Computed values

α-cristobalite SiO2(101) with 4.9 single silanols per nm², band of the wag of CH2 bonded to C and N (the higher in wavenumber of 2 such; one mode per cell) at the reacting site after the step O-H* + SiMe3(NEt2) → O-SiMe2(NEt2)* + CH4, 1.6 nm² cell; r2SCAN+rVV10 (remark: such values missed their lab check in r2SCAN+rVV10; the product may have lower forms); ω_harm: 1413 cm^-1